Calculations on the etch step *Sn + *OH + HF(g) + HF(g) → *Sn-F + HF(g) + H2O(g) (HF turning OH into H2O, with a second HF as the proton's relay) on hydroxylated rutile SnO2(110), with 4.7 terminal OH and 4.7 bridging OH per nm² (1.29 nm² cell) with HSE06-D3(BJ)//r2SCAN+rVV10 (remark: sensitive to the slab's thickness) yield a calculated E_g of the thin slab before reaction, surface states included of 3.36 eV, a highest occupied orbital energy of the initial slab on the absolute vacuum scale of -8.41 eV, a vacuum-aligned LUMO level of the starting slab of -5.05 eV, a calculated thin-slab band gap including surface states at the transition state of 3.34 eV, a calculated band gap E_g of the thin slab after reaction (surface states included, any gas-phase product removed) of 3.33 eV and a vacuum-aligned highest occupied level of the product slab, free of gaseous products of -8.59 eV.